Calculated properties

orthorhombic Pd5Ga3 [Pbam, #55], r2SCAN-relaxed structure, c < a < b by r2SCAN + Boltzmann transport with a constant mean free path (remark: this method missed its lab check; a component's sign depends on the scattering that is assumed) -> ordinary weak-field Hall coefficient at 295 K (negative if electron-like) (field along a) -2.37 ×10⁻¹⁰ m³/C, ordinary weak-field Hall coefficient at 295 K (negative if electron-like) (field along b) -4.59 ×10⁻¹⁰ m³/C, ordinary weak-field Hall coefficient at 295 K (negative if electron-like) (field along c) -3.70 ×10⁻¹⁰ m³/C, ordinary weak-field Hall coefficient at 295 K (negative if electron-like) (averaged over directions) -3.55 ×10⁻¹⁰ m³/C
Si(100)-(2×1)-H with singly H-terminated dimer atoms, reaction Si-H* + SiH2I2 → Si-SiH2I* + HI (ligand exchange on a hydrogen-ended surface), periodic surface cell, 1.18 nm² by HSE06-D3(BJ)//r2SCAN+rVV10 (remark: not checked against measurements) -> activation barrier (from the adsorbed state) 1.45 eV, transition-state energy (relative to the separated reactants) 0.83 eV, reverse barrier (from the adsorbed products) 0.95 eV, overall barrier (largest rise from any state to a later one, desorption included) 1.45 eV
gas-phase reaction Cu(Me-amd) → CuH + CH3NC(CH3)NCH2, Me-amd: N,N'-dimethylacetamidinate by ωB97M(2)//PBE0-D3(BJ) (remark: the same calculation in ωB97M-V missed its lab check on main-group barriers; the saddle lies below the separated products) -> activation enthalpy at 298 K (one step) 50.4 kJ/mol
Cl at the Σ5 (310)[001] symmetric tilt grain boundary in fcc Cu, 1.24 solute atoms per nm² by DFT-r2SCAN (remark: this method missed its lab check) -> segregation energy from its most stable site in bulk Cu (negative if bound) (most stable site) -1.25 eV
tetragonal LuOs2Si2 [I4/mmm, #139] by DFT-r2SCAN (remark: not checked against measurements) -> share of the projected density of states at the Fermi level (Si s orbitals) 2 %, share of the projected density of states at the Fermi level (Si p orbitals) 11 %, share of the projected density of states at the Fermi level (Si d orbitals) 1 %
amorphous SiO2 with 4.1 OH per nm², band of the torsion of CH3 bonded to C (mixed with the skeletal bend at Hf bonded to three N and O; 2 modes per cell) at the reacting site after the step O-H* + Hf(NEtMe)4 → O-Hf(NEtMe)3* + HNEtMe, 1.5 nm² cell by r2SCAN+rVV10 (remark: not checked against measurements; one small patch, and a learned potential made the glass; the product may have lower forms; less sure, as it couples to atoms that were held) -> infrared intensity (per cell, field normal to the surface) 3.9 km/mol
zinc-blende BP, interstitial O atom, zero net charge by DFT-HSE06 (remark: from a small supercell, whose images affect the defect strongly) -> on-site force constant of O (softest direction) 2.8 eV/Å², on-site force constant of O (intermediate direction) 6.8 eV/Å², on-site force constant of O (stiffest direction) 80.6 eV/Å²
the aqueous reaction NH2OH + Si(OH)2(SiH3)2 → Si(OH)2(ONH2)(SiH3) + SiH4, undissociated molecules at 1 mol/L in pure water, no explicit solvent by ωB97M-V/C-PCM//B3LYP-D4 (remark: checked against only a few measurements) -> Gibbs energy of reaction at 25 °C -117.5 kJ/mol
the reaction CH3CH(C)NCHCNC* → CH3CH(C)NCHC* + CN* on Ni(111) by rev-vdW-DF2 -> N-C distance in the transition state (breaking bond) 1.89 Å, magnitude of the transition state's imaginary frequency (rigid slab) 299 cm-1, net Bader charge on the adsorbate in the transition state -1.32 e, zero-point correction to the forward barrier -0.05 eV
FSG (SiOF) with 7 at.% F (modeled as Si36F8O68), reaction Si-O + HF → Si-F + H-O of one molecule with one Si-O bond, one 1.62 Å Si-O bond singled out for a low TS, attacked Si center bearing 1 F and 3 O, outgoing O attached to 2 Si with its other bond 122° from the one that breaks by PBE0-D3(BJ) on r2SCAN+rVV10 geometries (remark: the glass is a bond-switching model) -> calculated gap of the cell at Γ (before the molecule comes) 8.41 eV, calculated gap of the cell at Γ (with the molecule beside it, before it reacts) 8.37 eV
bare TiN(100), Hf atom (in Cl2Hf; bonded to 2 Cl, and to N of the surface) of the adsorbed product of the step HfCl3* → HfCl2* + Cl* (earlier: HfCl4 dissociates at its bond to Cl), coverage 0.86 per nm² by RPBE ΔSCF on r2SCAN+rVV10 geometries (remark: its lab check passed, but had no case like this; its calibration, in a metal, may not carry over; the product may have lower forms; less sure for a transition metal in a compound) -> core-level Hf 4f7/2 binding energy (from the Fermi level, calibrated to one measured line) 15.07 eV
SiO2 on strained Si0.75Ge0.25(001) lattice-matched in plane to Si, Si atom (bonded to 1 H at 1.48 Å and 3 Si at 2.36 to 2.42 Å; 0.8 Å into the Si0.75Ge0.25 from the interface) in a stack by r2SCAN ΔSCF on HSE06 geometries (remark: atoms' shifts narrowly missed their lab check; one small model of the interface; the alloy is an ordered stand-in; the frozen core made Si's shifts 12% too large in test molecules) -> core-level Si 2p binding-energy shift (relative to the mean line inside the Si0.75Ge0.25) 0.15 eV
gas-phase dissociative ionization e⁻ + Al(CH2SiMe3)Cl2 → Al(CH2SiMe3)Cl⁺ (rearranged) + Cl + 2 e⁻ by ωB97M-V//ωB97X-D3(BJ) (remark: not checked against measurements) -> thermochemical threshold energy at 0 K 11.33 eV
Pca2_1 ZrO2 (101) slab in vacuum (8 cation layers), polar axis [001], substitutions of 2 Cl for one O, 1 per side per 37 Å², surfaces named by the polarization before relaxation by r2SCAN+rVV10 (remark: not checked against measurements; the film left that phase as it relaxed, and what it became depends on the search) -> change from the bulk in the spacing between cation layers 1 and 2 (counted from the polarization's positive face) -15.9 %, change from the bulk in the spacing between cation layers 2 and 3 (counted from the polarization's positive face) 13.7 %, change from the bulk in the spacing between cation layers 3 and 4 (counted from the polarization's positive face) -12.4 %, change from the bulk in the spacing between cation layers 4 and 5 (counted from the polarization's positive face) 12.2 %, change from the bulk in the spacing between cation layers 5 and 6 (counted from the polarization's positive face) -12.4 %, change from the bulk in the spacing between cation layers 6 and 7 (counted from the polarization's positive face) 13.7 %
dissociation of adsorbed AlHCl into adsorbed AlH and Cl on Ir(111) by optB88-vdW//rev-vdW-DF2 (remark: this method puts whole depositions too far uphill; a bond is so stretched that an adsorbate may be little more than its pieces) -> reaction energy (each species adsorbed separately) 1.13 eV
the reaction Mo(NH)Br* → Mo(HBr)N* on Mo/N-terminated β-Mo2N(001) by harmonic transition-state theory on RPBE//rev-vdW-DF2 (remark: a lower path, on which other bonds change too, may exist; only an estimate, as no saddle converged) -> log10 of the forward rate constant in s⁻¹ (200 °C) -10.9, log10 of the forward rate constant in s⁻¹ (300 °C) -6.6, log10 of the forward rate constant in s⁻¹ (400 °C) -3.5, log10 of the backward rate constant in s⁻¹ (300 °C) 12.4
the reaction Ru(cyclo[C(C(CH3)2)CHCHC(CH3)CHCH])(chd)* → Ru(chd)* + cyclo[C(C(CH3)2)CHCHC(CH3)CHCH]* on Ru(10-11), chd: 1,3-cyclohexadiene by rev-vdW-DF2 (remark: close to its periodic image, so may depend on the cell's size) -> Ru-C distance in the transition state (breaking bond) 3.10 Å, magnitude of the transition state's imaginary frequency (rigid slab) 90 cm-1, net Bader charge on the adsorbate in the transition state -0.44 e, zero-point correction to the forward barrier 0.13 eV
Ce-doped tetragonal Hf0.5Zr0.5O2 (P42/nmc) with 6.25% of the cation sites substituted, εxx = εyy = -2% referred to the polar phase's (111) plane, this phase's own lowest-energy orientation, one SQS realization, Hf15Zr15Ce2O64 by r2SCAN+rVV10 (remark: the tetragonal cell is distorted, and is tetragonal only on average) -> effective coordination number of Ce 7.1, mean bond length of Ce 2.290 Å, effective coordination number of Hf 6.3, mean bond length of Hf 2.123 Å, effective coordination number of Zr 6.2, mean bond length of Zr 2.134 Å
wet-etch step in which aqueous HF cleaves the Si-H bond of SiGe (modeled as the cluster SiH(GeH3)2-H), extra explicit waters: 3, etchant: 1 M, mechanism: associative by r2SCAN-D4/SMD//B3LYP-D4 (remark: this method missed its lab check) -> Gibbs energy of the reactant complex relative to the separated reactants (25 °C) 28.6 kJ/mol, Gibbs energy of the intermediate relative to the separated reactants (adduct, 25 °C) 71.2 kJ/mol, Gibbs energy of the second transition state relative to the separated reactants (Si-H breaks and H transfer, 25 °C) 72.7 kJ/mol, Gibbs energy of the product complex relative to the separated reactants (25 °C) -26.8 kJ/mol
an isolated pair of neutral C and In atoms, lowest electronic state found, relative to the separate atoms by scalar-relativistic ωB97M-V (remark: not checked against measurements) -> interaction energy (1.6 Å apart) 1.544 eV, interaction energy (1.8 Å apart) -1.403 eV, interaction energy (2 Å apart) -2.524 eV
the second transition state in the aqueous cleavage of the Si-N bond of Si(OH)3-NH2 (a cluster model of silicon nitride) by NH2OH (by its O), 3 further explicit waters, etchant at 1 mol/L, associative path; at this point: H transfer by ωB97M-V/SMD//B3LYP-D4 -> Si-N Wiberg bond order (bond to the leaving group) 0.43, intrinsic atomic orbital charge on the central Si 1.83 e, intrinsic atomic orbital charge on the leaving N -0.76 e
aqueous Si(OH)2F-F + H2O reaction (Si-F cleavage), in neat water with 3 additional explicit waters, associative route by B3LYP-D4/C-PCM (remark: this method missed its lab check) -> Gibbs energy rise at 25 °C (between the two points that set ωB97M-V's barrier) 37.7 kJ/mol
a free-standing (100) film of 6 cation layers cut from θ (C2/m) Al2O3, indexed on a 11.8 × 2.9 × 5.6 Å cell, in-plane lattice relaxed, with areas as cut, bare by one-shot HSE06 on r2SCAN+rVV10 orbitals and geometries (remark: not checked against measurements) -> surface energy (mean of both faces) 0.65 J/m2, energy relative to the bulk α (corundum, R-3c) phase 155.7 meV per cation, energy of the crystal that it was cut from relative to the bulk α (corundum, R-3c) phase 45.1 meV per cation
amorphous-phase MgSiO3, reaction Si-O + HF → Si-F + H-O of one molecule with one Si-O bond, at a 1.7 Å scissile bond chosen as representative, where the attacked silicon has 4 O ligands and the leaving oxygen binds 2 Si and 1 Mg at 110° and 111° to the bond by transition-state theory on r2SCAN+rVV10 (remark: not checked against measurements; a learned potential made the glass; other bonds change too; rough, as the saddle's unstable mode wasn't resolved; no tunnelling or back reaction) -> log10 of the prefactor in s⁻¹ (including the zero-point term, 25 °C) 13.5, log10 of the prefactor in s⁻¹ (including the zero-point term, 400 °C) 13.2, log10 of the prefactor in s⁻¹ (including the zero-point term, 900 °C) 13.1
Mg_Al in a-Al2O3 between molybdenum electrodes with (110) surfaces, 2.9 Å from the electrode's outer plane at interface 1, at a site bonded to 4 O, 8.9×10¹³ per cm² by LAK (remark: one site in one model; includes another atom's leaving its site; includes a wider rearrangement of the stack; not checked against measurements) -> formation energy at the electrode's Fermi level (against hcp Mg and fcc Al) 0.17 eV
adsorbate-free (111) surface of CoSi2 with Si/Co/Si as its top three atomic layers, C atom (in C2H5Al; bonded to 3 H and C) of reacted AlEt3 (split into C2H5Al (on Co and Si) and 2 × C2H5 (on Si)), 0.91 nm⁻² coverage by RPBE ΔSCF on r2SCAN+rVV10 geometries (remark: not checked against measurements; other products may be lower) -> core-level C 1s binding-energy shift (relative to C bonded to 3 H and C in gaseous AlEt3, after adding the adsorbate-free surface's work function) -0.84 eV
bare NiAl(110), Ga atom (in C4H10Ga; bonded to 2 C, and to 2 Ni and Al of the surface) of reacted GaEt3 (split into C4H10Ga (on Al and Ni) and C2H5 (on Al and Ni)), coverage 1.08 per nm² by RPBE ΔSCF on r2SCAN+rVV10 geometries (remark: not checked against measurements; other products may be lower) -> core-level Ga 2p3/2 binding-energy shift (relative to Ga bonded to 3 C in gaseous GaEt3, after adding the adsorbate-free surface's work function) -1.94 eV
Ga2O3 with an amorphous structure, O atom (bonded to 3 Ga; 2.38 Å from the defect) at an O vacancy holding two H (charge 0; as two H on metals; the missing O was bonded to 3 Ga; nearest metals Ga at 1.8 Å, Ga at 1.8 Å, Ga at 2.5 Å, Ga at 3.1 Å and Ga at 3.5 Å) by DFT-r2SCAN (remark: not checked against measurements; a learned potential made the glass; with the core hole its sign may differ) -> initial-state O 1s binding-energy shift (relative to its element's mean in the defect-free film) 0.08 eV, initial-state O 1s binding-energy shift (relative to the same atom without the defect) 0.20 eV
reaction MnO(OH)(g) + e⁻ → MnO⁻(g) + OH(g) by B2GP-PLYP-D3(BJ)//ωB97X-D3(BJ) (remark: not checked against measurements; spin-contaminated) -> thermochemical threshold energy at 0 K 2.31 eV
Zn(C2H5)F_ads on rhodium (111) by detailed balance with unit sticking on rev-vdW-DF2 (remark: this method missed its lab check on binding energies; some starts fell apart, so it may be short-lived) -> log10 of the desorption rate constant in s⁻¹ (200 °C) 2.7, log10 of the desorption rate constant in s⁻¹ (300 °C) 5.0, log10 of the desorption rate constant in s⁻¹ (400 °C) 6.5
delta-Pd2Al3 by r2SCAN + SOC (remark: not checked against measurements) -> electron-phonon coupling constant λ 0.196, transport electron-phonon coupling constant λ_tr (along a) 0.205, transport electron-phonon coupling constant λ_tr (along c) 0.184, logarithmic average phonon energy ω_log 21.7 meV
low-density a-InGaZnO4 (ρ = 5.53 g/cm³), Zn atom (bonded to 4 O at 1.94 to 2.02 Å) (the lower in coupling of 2 such), defect-free, melt-quenched sample 7 by r2SCAN with semicore states (remark: such values missed their lab check; a learned potential made the glass) -> quadrupole coupling C_Q of ⁶⁷Zn 14.2 MHz